Formula & Symmetry & Case & measured & Theory & Remark & Result \\
\hline
calcium silver zinc phosphide (Ca₃Ag₂Zn₂P₄) & #164 & - & - & hybrid DFT (HSE06) & - & calculated smallest direct gap 0.09 eV; calculated E_gap with SO coupling 0.08 eV \\
thallium neodymium telluride (TlNdTe₄) & #125 & (100) facet & - & r2SCAN+rVV10 & 4f levels left out & semi-local DFT ionization potential (IP) 4.42 eV; CBM depth below vacuum (semi-local functional) 4.14 eV \\
Heusler Co₂MnSb & - & (110) facet & - & DFT (r2SCAN) & - & vacuum work function 4.36 eV \\
Cu3GeSe4 & I-42m & - & - & r2SCAN+rVV10 & - & magnetic moment 0.00 μB per atom \\
barium indium antimonide (Ba₃In₂Sb₄) & #58 & - & - & r2SCAN+rVV10 & - & E_f -0.93 eV/atom \\
yttrium scandium molybdenum oxide (Y₈Sc₇MoO₂₄) & #2 & (11̄0) facet & - & DFT (r2SCAN) & - & surface formation energy 1.48 J/m2 \\
bismuth zinc vanadium oxide (BiZn₂VO₆) & #2 & gap: HSE06 & - & the Bethe-Salpeter equation (on r2SCAN's bands, from HSE06's gap) & - & energy of the lowest optically active exciton (with E_g from HSE06) 3.50 eV \\
terbium tungsten boride (TbWB₄) & #55 & - & - & DFT (r2SCAN) & 4f moments left out & magnetic moment 0.00 μB per atom \\
tusionite (MnSn(BO₃)₂) & - & - & density = 4.78 g/cm³ (tusionite, dolomite type, calculated from cell, X-ray) & r2SCAN+U & - & density 4.77 g/cm^3; energy relative to competing phases -22 meV/atom \\
AgHC₂O₂ & #14 & - & - & hybrid DFT (HSE06) & - & calculated smallest direct gap 2.95 eV; calculated E_gap with SO coupling 2.82 eV \\
Nd3Rh7Sb4 & C2/m & - & - & DFT (r2SCAN) & - & E_f -0.82 eV/atom \\
Sc₃CO₂ & #12 & (131) facet & - & DFT (r2SCAN) & - & r2SCAN molecular adsorption energy of N₂ -0.44 eV \\
calcio-olivine (dicalcium silicate) & - & nitrogen interstitial & - & DFT (r2SCAN) & - & ΔV_rel(N_i) 8.0 Å³; change in total magnetic moment of the cell on adding one N atom 1 μ_B \\
VMo4Si3 & I4/mcm & (310) surface & - & DFT (r2SCAN) & - & surface formation energy 2.71 J/m2 \\
Sc3Sb2Se & Immm & - & - & r2SCAN+rVV10 & 100% if the elements aren't told apart & largest {hkl} Wulff area fraction 67 % \\
vanadium manganese iron silicide (VMnFe₄Si₂) & #123 & - & - & DFT (r2SCAN) & - & magnetic moment 0.00 μB per atom \\